DFT results

HSE06 hybrid DFT predicts that hexavanadium tridecaoxide [C2/m] (remark: the magnetic order is undecided) has a net magnetic moment of 0.2 μB/atom.

r2SCAN meta-GGA gives LiCu<sub>3</sub>Si [Cmcm] a formation energy of -0.2 eV/atom.

r2SCAN meta-GGA predicts that Zr<sub>9</sub>S<sub>2</sub>(211) surface [I4<sub>1</sub>/amd] has a surface energy of 1.7 J/m2.

PBEsol+DMFT at 600 K gives nickel ferrite [P4<sub>1</sub>22] (double counting: following, bands: pbesol, kelvin: 600) a magnetic ions' share of the states at the poorer edge of the gap by DMFT, taken as 0 if there is no gap or a wide band sets it of 43 %.

r2SCAN meta-GGA gives cesium hexafluorobromate [R-3] a shear modulus of 6 GPa and a Young's modulus of 16 GPa.

HSE06 hybrid DFT predicts that lead scandium antimonate [Imm2] has a calculated least direct gap of 4.12 eV.

r2SCAN+rVV10 gives Li2MgH4 [P4122] a bulk modulus of 35 GPa.

r2SCAN meta-GGA predicts that Cr<sub>3</sub>GeC [Cmcm] has a density of 6.77 g/cm³, an energy above competing phases of -6 meV/atom, a cohesive energy of 4.43 eV/atom and a states at Fermi level of 0.45 per eV per atom.

r2SCAN meta-GGA gives Mg<sub>2</sub>ScSbO<sub>6</sub> [R3] a formation energy of -2.7 eV/atom.

r2SCAN meta-GGA predicts that CaInO<sub>2</sub>Cl [C2/m] has a bulk modulus of 58 GPa.

r2SCAN meta-GGA predicts that Co2PS3 [P21] has a density of 4.99 g/cm³, an energy above competing phases of 36 meV/atom, a cohesive energy of 4.10 eV/atom and a states at Fermi level of 0.22 per eV per atom.

HSE06 hybrid DFT predicts that Mg<sub>2</sub>CdTeSe<sub>2</sub> [Cmc2<sub>1</sub>] has a calculated least direct gap of 2.77 eV.

diffusion Monte Carlo on cohesion (with LDA's fixed nodes, against r2SCAN) gives orthorhombic MgSiN2 [Pna21] a correction by diffusion Monte Carlo to the cohesive energy of -0.01 eV per atom.

r2SCAN+rVV10 gives La4Ge3 [I-43d] a volume of 29 Å³/atom.

r2SCAN meta-GGA predicts that Sc<sub>2</sub>V<sub>4</sub>O<sub>9</sub>(01-11) surface [P-3c1] has a surface energy of 1.5 J/m2.

r2SCAN+U gives spinel mercury chromite a shear modulus of 52 GPa and a Young's modulus of 141 GPa.